First-principles data

compound & space group & functional & remark & result \\
\hline
Ca2 Ge4 Mn1 Zn3 & No. 115 & r²SCAN & - & NN Zn–Ge separation 2.42 Å; NN Mn–Ge separation 2.57 Å; NN Ca–Ge separation 3.22 Å \\
Au1 Ba1 Ho1 Te3 & No. 63 & r2SCAN+rVV10 shifted to the HSE06 gap & 4f levels left out & calculated energy difference ΔE (absorption onset minus band gap) 0.71 eV; lowest photon energy with direct absorption coefficient α_dir ≥ 10 μm⁻¹ 2.81 eV; direct optical absorption coefficient α at λ = 589 nm 3.7 per μm; limiting efficiency of a 0.5-micrometre-thick solar cell based on the direct absorption spectrum 18.5 % \\